Computed values

When ScFe$_{2}$GeC (Cmcm) is calculated with r2SCAN + SOC, the orbital moment of Fe for a-axis magnetisation is 0.033 μB. When MoFe$_{3}$ (P4/mmm) is calculated with r2SCAN + SOC, the Mo orbital moment for magnetization along the c axis is 0.003 μB and the orbital moment of Mo for a-axis magnetisation is 0.009 μB. When ScFe$_{6}$Ge$_{4}$ (R$\bar{3}$m) is calculated with r2SCAN + SOC, the Fe orbital moment for magnetization along the c axis is 0.061 μB and the orbital moment of Fe for a-axis magnetisation is 0.063 μB. When ZrCoNiSi$_{2}$ (I$\bar{4}$m2) is calculated with r2SCAN + SOC, the Zr orbital moment for magnetization along the c axis is 0.004 μB, the Ni orbital moment for magnetization along the c axis is 0.014 μB, the orbital moment of Zr for a-axis magnetisation is 0.006 μB and the orbital moment of Co for a-axis magnetisation is 0.037 μB. We ran r2SCAN + SOC on Fe$_{5}$SiB$_{2}$ (I4/mcm) and found that its B orbital moment for magnetization along the c axis is -0.002 μB and its orbital moment of B for a-axis magnetisation is -0.002 μB. When FeIr$_{5}$ (Amm2) is calculated with r2SCAN + SOC, the orbital moment of Fe for a-axis magnetisation is 0.100 μB and the orbital moment μ$_{L}$ of Fe for b-axis magnetisation is 0.084 μB. When Na4MnSbO6 (P1) is calculated with r2SCAN + SOC, the Mn orbital moment for magnetization along [−0.78 1 −0.64] is -0.022 μB and the Mn orbital moment for magnetization along [−0.75 0.47 1] is -0.002 μB. We ran r2SCAN + SOC on Fr$_{3}$Mn$_{2}$Br$_{7}$ (I4/mmm) and found that its Mn orbital moment for magnetization along the c axis is 0.013 μB and its orbital magnetic moment of manganese with spins along [1 $\bar{1}$ 0] is 0.014 μB.